Formula & Method & Remark & Surface reaction energy ΔE, each adsorbate in its own cell [eV] \\
\hline
the reaction CH2N* → HCN* + H* on Mo(111) & r²SCAN+rVV10//rev-vdW-DF2 & not checked against measurements & -0.58 \\
reaction Ru(C6H6)* + O* → Ru(cyclo[CCHCHCHCHCH])* + OH* on Ru(0001) & optB88-vdW//rev-vdW-DF2 & this method puts whole depositions too far uphill & 0.70 \\